alpha-GaN, interstitial oxygen, charge -1, spin 1/2, about Cs symmetry, nucleus: Ga with 1 O at 1.80 Å and 3 N at 1.93 to 1.94 Å, 3.13 Å from the atom with the most spin
functional: PBEsol on HSE06 geometries
remark: this charge is never the stable one
e²qQ/h for ⁶⁹Ga: 37.6 MHz
atomic spin population (Voronoi partitioning): -0.002 electrons